Calculated properties

[DFT-PBEsol] Au (Cmcm, No. 63): bulk modulus = 172 GPa [observed: Au (Fm-3m): bulk modulus 166 GPa (approximate)]
[hybrid DFT (HSE06)] 9R-ZnS (R3m, No. 160): bulk modulus = 75 GPa [observed: ZnS (phase not stated): bulk modulus 77.1 GPa]
[PET-MAD-S 1.6+D3(BJ) (machine-learned potential)] C4H5BrAtN3 (P-1): bulk modulus = 11 GPa
[SevenNet-0 (machine-learned potential)] CsHI2 (I4/mcm): bulk modulus = 8 GPa